Simulation summary

## monoclinic AgSrSbS₃ [#11]
DFT-HSE06 results
calculated VBM–CBM gap: 1.48 eV

## rhombohedral Au₂IrSc₄ [#166]
DFT-r2SCAN results
mean Bader effective charge QB of Sc: 1.60 e
mean Bader effective charge QB of Ir: -2.01 e
mean Bader effective charge QB of Au: -2.19 e

## Dy2Ni2Sn [P4/mbm]
DFT-r2SCAN results
number of electrons in occupied 5d states per Dy atom: 2.3
Dy 5d-band center vs. EF (occupied states): -2.40 eV
number of electrons in occupied 3d states per Ni atom: 8.9
Ni 3d-band center vs. EF (occupied states): -1.78 eV
number of electrons in occupied 5s states per Sn atom: 1.3
Sn 5s-band center vs. EF (occupied states): -7.85 eV

## tetragonal PtVTa₂N [#123]
DFT-r2SCAN results
mean Bader basin volume V_Bader of Ta: 13.4 Å3
mean Bader basin volume V_Bader of V: 10.3 Å3
mean Bader basin volume V_Bader of Pt: 23.7 Å3
mean Bader basin volume V_Bader of N: 9.4 Å3

## Hf2CoNi [Fm-3m]
DFT-r2SCAN results
mean Bader basin volume V_Bader of Hf: 14.2 Å3
mean Bader basin volume V_Bader of Co: 17.6 Å3
mean Bader basin volume V_Bader of Ni: 17.4 Å3

## Pt2InAl [Pmmm]
DFT-r2SCAN results
Al quadrupolar coupling magnitude: 2.51 MHz
Al NQR frequency ν_NQR (highest line): 0.731 MHz

## monoclinic PdCoSe₄ [#10]
r²SCAN+rVV10 results
formation energy per atom: -0.33 eV per atom

## rhombohedral ZnAuBa₂ [#160]
r²SCAN+rVV10 results
calculated VBM–CBM gap: 0.00 eV

## Tl2AuCl4 [P4/mmm]
r²SCAN+rVV10 results
Au-projected spin moment magnitude from a calculation with spin-orbit coupling: 0.41 Bohr magnetons

## monoclinic C₁₈H₂₀N₆O₁₀ [#5]
r²SCAN+rVV10 results
mean Bader basin volume V_Bader of C: 9.2 Å3
mean Bader basin volume V_Bader of H: 4.2 Å3
mean Bader basin volume V_Bader of O: 16.4 Å3
mean Bader basin volume V_Bader of N: 10.6 Å3

## orthorhombic Ga₃Y₂ [#43]
DFT-r2SCAN results
small-sphere absorption in water over the 400–700 nm range: 15 μm²/μm³
small-sphere absorption in water over the 700–1350 nm range: 4.7 μm²/μm³

## rhombohedral OsY₆SrBr₁₂ [#148]
r²SCAN+rVV10 results
number of electrons in occupied 4d states per Y atom: 1.8
Y 4d-band center vs. EF (occupied states): -3.39 eV
number of electrons in occupied 5d states per Os atom: 7.0
Os 5d-band center vs. EF (occupied states): -2.45 eV
number of electrons in occupied 4p states per Br atom: 5.4
Br 4p-band center vs. EF (occupied states): -5.21 eV

## hexagonal BiMn₂Te [#187]
DFT-r2SCAN results
CIELAB lightness L*: 79
CIE a*: -1
CIE b*: 8
C* (CIELAB color): 8

## Sr6Ta2O11 [P1]
DFT-r2SCAN results
mean Bader effective charge QB of Sr: 1.60 e
mean Bader effective charge QB of Ta: 2.91 e
mean Bader effective charge QB of O: -1.40 e

## triclinic C₂₆H₂₂N₄O₄ [#2]
r²SCAN+rVV10 results
formation energy per atom: -0.12 eV per atom

## rhombohedral Al₁₂Mg₁₆P [#160]
DFT-r2SCAN results
atomic volume: 19.5 Å³ per atom

## orthorhombic ordered Mg₀.₅Hg₀.₅Se [#31]
r²SCAN+rVV10 results
formation energy per atom: -0.83 eV per atom

## cubic AgRhSc₂ [#225]
DFT-r2SCAN results
mean Bader effective charge QB of Sc: 1.56 e
mean Bader effective charge QB of Rh: -1.91 e
mean Bader effective charge QB of Ag: -1.21 e

## Ba3Pd4As4 [C2/m]
DFT-r2SCAN results
unscreened free-electron (Drude) plasma energy: 2.95 eV
minimum unscreened plasma energy over polarizations: 2.19 eV
lowest plasmon frequency: 12.14 eV
solar absorptance at zero transmittance: 56 %
visible light transmittance of a 10 nm film: 51 %
energy width ΔE of the hyperbolic window: 0.00 eV

## orthorhombic GaScCs₂S₄ [#70]
r²SCAN + SOC results
spin splitting of the valence band: 0.00 meV
k-linear spin-splitting coefficient of the valence band: 0.00 eV Å
spin splitting of the conduction band: 0.00 meV
conduction band spin splitting parameter αc: 0.00 eV Å

## monoclinic Fe₃CaF₉ [#11]
DFT-HSE06 results
calculated minimum direct band gap: 1.65 eV

## orthorhombic Sn₂ULiS₅ [#36]
r²SCAN+rVV10 results
number of electrons in occupied 3p states per S atom: 4.5
S 3p-band center vs. VBM (occupied states): -3.01 eV

## tetragonal AlZr₂ScC [#123]
DFT-r2SCAN results
bulk elastic modulus: 131 GPa

## monoclinic Bi₃Sr₆As [#14]
r²SCAN+rVV10 results
convex hull distance ΔE_hull: 54 meV atom⁻¹
cohesive energy of the solid: 3.36 eV per atom
mass density: 5.03 g cm⁻³
formation enthalpy with spin-orbit coupling: -1.111 eV per atom